Computed values

ZnK4Sb2 (R-3m), +2% isotropic strain within the (10-10) plane by PBEsol => average volume per atom 42.8 Å³ per atom
AlCuNi (Cmcm) by PBEsol => average volume per atom 11.6 Å³ per atom
HfGe3O8 (Pm) by r2SCAN => average volume per atom 13.2 Å³ per atom
ordered Cs0.5Li0.5H (R3m) by MACE-MPA-0 (machine-learned potential) => average volume per atom 18.8 Å³ per atom
double perovskite TaLa2NaO6, +1% [100] uniaxial strain by PBEsol => average volume per atom 13.7 Å³ per atom
Cs2CaThSe4 (P2/m) by r2SCAN => average volume per atom 34.7 Å³ per atom
Ga2CuAgO4 (P-6m2), -3.6% isotropic strain within the (0001) plane by HSE06 => average volume per atom 10.8 Å³ per atom
ordered Hf0.5Ti0.5Ru (Fm-3m), -1.2% isotropic strain within the (001) plane by SevenNet-0 (machine-learned potential) => average volume per atom 15.8 Å³ per atom
TiHfSe2Te2 (P3m1) by LDA => average volume per atom 24.1 Å³ per atom
SnCu2MnTe3Se (Cm) by SevenNet-0 (machine-learned potential) => average volume per atom 28.4 Å³ per atom
Al3Ag2Ta (P4mm) by MACE-MPA-0 (machine-learned potential) => average volume per atom 16.5 Å³ per atom
WMoRu2 (P4/mmm) by r2SCAN => average volume per atom 14.6 Å³ per atom